bare wurtzite ZnO(10-10), Cl atom (in Cl2Si; bonded to Si; one of 2 alike) of the adsorbed product of the step SiCl3* → SiCl2* + Cl* (earlier: Si2Cl6 dissociates at its bond to SiCl3; SiCl3 = trichlorosilyl), coverage 0.75 per nm² by r2SCAN ΔSCF on r2SCAN+rVV10 geometries (remark: not checked against measurements; the product may have lower forms) → ΔBE(Cl 2p3/2) vs. Cl bonded to Si in Si2Cl6(g) -0.91 eV, initial-state contribution to the Cl 2p3/2 core-level shift relative to Cl bonded to Si in gas-phase Si2Cl6 0.25 eV, Cl 2p3/2 core-level shift minus its initial-state part, relative to Cl bonded to Si in gas-phase Si2Cl6 -1.16 eV
AlN(0001) with 0.75 F per top-layer Al atom, Cl atom (bonded to Ti; one of 2 alike) of intact adsorbed TiCl4, at a coverage of 1.00/nm² by r2SCAN ΔSCF on r2SCAN+rVV10 geometries (remark: not checked against measurements; the slab has an unscreened polarization field; a bond of the surface opens) → ΔBE(Cl 2p3/2) vs. Cl bonded to Ti in TiCl4(g) -0.99 eV, initial-state contribution to the Cl 2p3/2 core-level shift relative to Cl bonded to Ti in gas-phase TiCl4 0.23 eV, Cl 2p3/2 core-level shift minus its initial-state part, relative to Cl bonded to Ti in gas-phase TiCl4 -1.22 eV
bare TiN(100), Cl atom (bonded to Ge, and to Ti of the surface; one of 4 alike) of intact adsorbed GeCl4, coverage 0.86 per nm² by RPBE ΔSCF on r2SCAN+rVV10 geometries (remark: not checked against measurements; partly dissociated, with a bond stretched by over 18%) → Cl 2p3/2 binding energy shift relative to Cl bonded to Ge in gas-phase GeCl4 (work function of the adsorbate-free surface added) -4.96 eV
hydroxylated m-ZrO2(-111) slab with 4.5 bridge-bonded OH per nm² of surface, Cl atom (bonded to Si) of intact adsorbed SiHCl3, at a coverage of 0.75/nm² by r2SCAN ΔSCF on r2SCAN+rVV10 geometries (remark: not checked against measurements; at best metastable, as a reacted form is lower; a bond of the surface opens) → ΔBE(Cl 2p3/2) vs. Cl bonded to Si in SiHCl3(g) -3.46 eV, initial-state contribution to the Cl 2p3/2 core-level shift relative to Cl bonded to Si in gas-phase SiHCl3 -2.13 eV, Cl 2p3/2 core-level shift minus its initial-state part, relative to Cl bonded to Si in gas-phase SiHCl3 -1.33 eV
amorphous HfO2 surface at a coverage of 6.7 F atoms per nm², Cl atom (in Cl5Si2; bonded to Si; one of 4 alike) of reacted Si2Cl6 (split into Cl5FSi2 (with F from the slab, on Hf) and Cl (on Hf)), at a coverage of 0.84/nm² by HSE06 ΔSCF on r2SCAN+rVV10 geometries (remark: not checked against measurements; one small patch, and a learned potential made the glass; the surface is metastable, as it has a lower form; other products may be lower) → ΔBE(Cl 2p3/2) vs. Cl bonded to Si in Si2Cl6(g) -0.27 eV
clean (010) surface of β-Ga2O3, Cl atom (in CH3AlCl; bonded to Al, and to Ga of the surface) of reacted AlMe2Cl (split into CH3AlCl (on Ga and O) and CH3 (on Ga)), at a coverage of 0.73/nm² by HSE06 ΔSCF on r2SCAN+rVV10 geometries (remark: not checked against measurements; the surface is metastable, as it has a lower form; other products may be lower) → Cl 2p3/2 core-level shift vs. gas-phase dimethylaluminum chloride (Cl bonded to Al) 0.55 eV
bare hexagonal La2O3(0001), Cl atom (bonded to 2 La of the surface) of reacted SiHCl3 (split into Cl2HSi (on La and O) and Cl (on La)), coverage 0.83 per nm² by r2SCAN ΔSCF on r2SCAN+rVV10 geometries (remark: not checked against measurements; other products may be lower; a little less sure, as it converged slowly) → ΔBE(Cl 2p3/2) vs. Cl bonded to Si in SiHCl3(g) -4.22 eV, Cl 2p3/2 core-level shift minus its initial-state part, relative to Cl bonded to Si in gas-phase SiHCl3 -1.64 eV
(2×2)-O/Ru(0001) (0.25 ML, hcp hollow), Cl atom (in Cl3Si; bonded to Si; Cl-Si 2.05 Å) of the adsorbed product of the step Si2Cl6 → SiCl3* + SiCl3* (SiCl3 = trichlorosilyl), at a coverage of 0.99/nm² by r2SCAN ΔSCF on r2SCAN+rVV10 geometries (remark: not checked against measurements; the product may have lower forms) → Cl 2p3/2 binding energy shift relative to Cl bonded to Si in gas-phase Si2Cl6 (work function of the adsorbate-free surface added) -1.88 eV, Cl 2p3/2 BE shift, initial-state part (adsorbate-free surface WF added, reference: Cl bonded to Si in gas-phase Si2Cl6) -0.01 eV, Cl 2p3/2 BE shift due to final-state effects, referenced to Cl bound to Si in Si2Cl6 vapor (WF of the adsorbate-free surface added to the BE) -1.87 eV
bare anatase TiO2(101), Cl atom (bonded to Mo; one of 2 alike) of intact adsorbed MoOCl4, coverage 0.86 per nm² by PBEsol ΔSCF on r2SCAN+rVV10 geometries (remark: not checked against measurements; partly dissociated, with a bond stretched by over 18%; at best metastable, as a reacted form is lower; less sure, as electrons probably drifted into a level that the hole pulls down) → ΔBE(Cl 2p3/2) vs. Cl bonded to Mo in MoOCl4(g) -1.85 eV
clean Ir(111), Cl atom (in Cl3W; bonded to W, and to Ir of the surface; one of 2 alike) of the adsorbed product of the step WCl4* → WCl3* + Cl* (earlier: WCl5 dissociates at its bond to Cl), at a coverage of 0.98/nm² by r2SCAN ΔSCF on r2SCAN+rVV10 geometries (remark: not checked against measurements; the product may have lower forms) → Cl 2p3/2 binding energy shift relative to Cl bonded to H in gas-phase HCl (work function of the adsorbate-free surface added) -3.09 eV, Cl 2p3/2 BE shift, initial-state part (adsorbate-free surface WF added, reference: Cl bonded to H in gas-phase HCl) 1.31 eV, Cl 2p3/2 BE shift due to final-state effects, referenced to Cl bound to H in HCl vapor (WF of the adsorbate-free surface added to the BE) -4.40 eV
clean Si(111)-(2×2) adatom–rest-atom surface, Cl atom (bonded to Si of the surface) of reacted SiH2Cl2 (split into ClH2Si (on Si) and Cl (on Si)), at a coverage of 0.65/nm² by PBEsol ΔSCF on r2SCAN+rVV10 geometries (remark: not checked against measurements; the real surface's full reconstruction is left out; other products may be lower) → ΔBE(Cl 2p3/2) vs. Cl bonded to Si in SiH2Cl2(g) -2.71 eV
clean Co(0001), Cl atom (in Cl3Si; bonded to Si, and to Co of the surface; one of 2 alike) of the adsorbed product of the step SiCl4 → SiCl3* + Cl*, at a coverage of 1.19/nm² by RPBE ΔSCF on r2SCAN+rVV10 geometries (remark: not checked against measurements; the product may have lower forms) → Cl 2p3/2 binding energy shift relative to Cl bonded to Si in gas-phase SiCl4 (work function of the adsorbate-free surface added) -2.89 eV
clean bixbyite In2O3(111) surface, Cl atom (in BCl2; bonded to B; one of 2 alike) of reacted BCl3 (split into BCl2 (on O) and Cl (on In)), at a coverage of 0.56/nm² by PBEsol ΔSCF on r2SCAN+rVV10 geometries (remark: not checked against measurements; other products may be lower) → ΔBE(Cl 2p3/2) vs. Cl bonded to B in BCl3(g) -1.94 eV
bare Al(111), Cl atom (bonded to Si; one of 4 alike) of intact adsorbed Si2Cl6, coverage 0.91 per nm² by RPBE ΔSCF on r2SCAN+rVV10 geometries (remark: not checked against measurements; partly dissociated, with a bond stretched by over 18%; at best metastable, as a reacted form is lower; a charge-transfer final state, so the main line may lie higher) → Cl 2p3/2 binding energy shift relative to Cl bonded to Si in gas-phase Si2Cl6 (work function of the adsorbate-free surface added) -2.47 eV
bare cubic TaN(100), distorted, Cl atom (bonded to Zr, and to Ta of the surface; one of 4 alike) of intact adsorbed ZrCl4, coverage 0.65 per nm² by PBEsol ΔSCF on r2SCAN+rVV10 geometries (remark: not checked against measurements; the thin slab distorts; the surface is metastable, as it has a lower form; the slab is probably too thin, so it may be 0.4 eV off) → Cl 2p3/2 binding energy shift relative to Cl bonded to Zr in gas-phase ZrCl4 (work function of the adsorbate-free surface added) -2.90 eV
clean Ta(110), Cl atom (bonded to Hf, and to Ta of the surface; one of 2 alike) of intact adsorbed HfCl4, at a coverage of 0.81/nm² by r2SCAN ΔSCF on r2SCAN+rVV10 geometries (remark: not checked against measurements; partly dissociated, with a bond stretched by over 18%) → Cl 2p3/2 binding energy shift relative to Cl bonded to Hf in gas-phase HfCl4 (work function of the adsorbate-free surface added) -1.90 eV, Cl 2p3/2 BE shift, initial-state part (adsorbate-free surface WF added, reference: Cl bonded to Hf in gas-phase HfCl4) 0.68 eV, Cl 2p3/2 BE shift due to final-state effects, referenced to Cl bound to Hf in HfCl4 vapor (WF of the adsorbate-free surface added to the BE) -2.58 eV
bare (010) surface of NiSi (space group Pnma, b < a and b < c), Cl atom (in Cl3Nb; bonded to Nb, and to Ni of the surface) of reacted NbCl5 (split into Cl3Nb (on Ni and Si), Cl (on Si) and Cl (on Ni and Si)), at a coverage of 0.89/nm² by RPBE ΔSCF on r2SCAN+rVV10 geometries (remark: not checked against measurements; the thin slab distorts; the surface is metastable, as it has a lower form; other products may be lower) → ΔE_B(Cl 2p3/2) + Φ(adsorbate-free surface), relative to the average over 5 Cl bonded to Nb in gaseous NbCl5 -2.87 eV
bare Si0.5Ge0.5(100), with buckled dimers (p(2×2)), Cl atom (bonded to Ta, and to Si of the surface) of intact adsorbed TaCl5, coverage 0.82 per nm² by PBEsol ΔSCF on r2SCAN+rVV10 geometries (remark: not checked against measurements; one random arrangement of the alloy; partly dissociated, with a bond stretched by over 18%) → Cl 2p3/2 CLS relative to gas-phase TaCl5 (Cl bonded to Ta, averaged over 5 atoms) -1.79 eV
bare Cu(100), Cl atom (in Cl5Si2; bonded to Si; Cl-Si 2.09 Å; one of 2 alike) of reacted Si2Cl6 (split into Cl5Si2 (on Cu) and Cl (on Cu)), coverage 0.99 per nm² by r2SCAN ΔSCF on r2SCAN+rVV10 geometries (remark: not checked against measurements; other products may be lower) → Cl 2p3/2 binding energy shift relative to Cl bonded to Si in gas-phase Si2Cl6 (work function of the adsorbate-free surface added) -2.81 eV, Cl 2p3/2 BE shift, initial-state part (adsorbate-free surface WF added, reference: Cl bonded to Si in gas-phase Si2Cl6) -0.53 eV, Cl 2p3/2 BE shift due to final-state effects, referenced to Cl bound to Si in Si2Cl6 vapor (WF of the adsorbate-free surface added to the BE) -2.28 eV
bare α-Al2O3(0001), Cl atom (in BCl2; bonded to B, and to Al of the surface) of the adsorbed product of the step BCl3 → BCl2* + Cl*, coverage 0.73 per nm² by HSE06 ΔSCF on r2SCAN+rVV10 geometries (remark: not checked against measurements; the product may have lower forms) → ΔBE(Cl 2p3/2) vs. Cl bonded to B in BCl3(g) 0.12 eV
clean Rh(111), Cl atom (in Cl3W; bonded to W) of the adsorbed product of the step WCl4* → WCl3* + Cl* (earlier: WCl5 dissociates at its bond to Cl), at a coverage of 1.01/nm² by r2SCAN ΔSCF on r2SCAN+rVV10 geometries (remark: not checked against measurements; the product may have lower forms) → Cl 2p3/2 binding energy shift relative to Cl bonded to H in gas-phase HCl (work function of the adsorbate-free surface added) -4.22 eV, Cl 2p3/2 BE shift, initial-state part (adsorbate-free surface WF added, reference: Cl bonded to H in gas-phase HCl) -0.24 eV, Cl 2p3/2 BE shift due to final-state effects, referenced to Cl bound to H in HCl vapor (WF of the adsorbate-free surface added to the BE) -3.98 eV
β-Si3N4 (0001) with surface densities of 6.0 nm⁻² for NH2 and 6.0 nm⁻² for NH, Cl atom (in Cl3H2NTa; bonded to Ta; one of 3 alike) of the adsorbed product of the step N-TaCl4* + NH3 → N-TaCl3(NH2)* + HCl (earlier: TaCl5 binds at N-H and loses Cl as HCl), at a coverage of 0.67/nm² by r2SCAN ΔSCF on r2SCAN+rVV10 geometries (remark: not checked against measurements; the product may have lower forms) → Cl 2p3/2 CLS relative to gas-phase TaCl5 (Cl bonded to Ta, averaged over 5 atoms) -3.50 eV, initial-state contribution to the Cl 2p3/2 XPS shift relative to Cl bonded to Ta in the isolated TaCl5 molecule, averaged over 5 such atoms -2.72 eV, screening-induced part of the Cl 2p3/2 core-level shift relative to the average of 5 Cl atoms bonded to Ta in free TaCl5 molecules -0.78 eV
clean GaAs(110) slab, Cl atom (in Cl5Si2; bonded to Si; one of 5 alike) of reacted Si2Cl6 (split into Cl5Si2 (on As) and Cl (on Ga)), at a coverage of 0.74/nm² by PBEsol ΔSCF on r2SCAN+rVV10 geometries (remark: not checked against measurements; other products may be lower) → ΔBE(Cl 2p3/2) vs. Cl bonded to Si in Si2Cl6(g) -1.33 eV
clean (11-20) surface of the 4H polytype of SiC, Cl atom (bonded to Hf, and to Si of the surface; one of 2 alike) of intact adsorbed HfCl4, at a coverage of 0.93/nm² by PBEsol ΔSCF on r2SCAN+rVV10 geometries (remark: not checked against measurements) → ΔBE(Cl 2p3/2) vs. Cl bonded to Hf in HfCl4(g) -0.89 eV